{"compound": "Ba2SrFe3O9", "space_group": "#164", "method": "PBEsol", "average DOS within approximately ±0.4 eV of the Fermi level [states/eV per atom]": 0.245, "spin polarisation in the vicinity of the Fermi level [%]": -28.11, "maximum spin magnetic moment on a single atom [μ_B]": 2.762}
{"compound": "CoCu", "space_group": "R-3m", "method": "PET-OMat-S (machine-learned potential)", "elastic Debye temperature θ_D [K]": 415.2}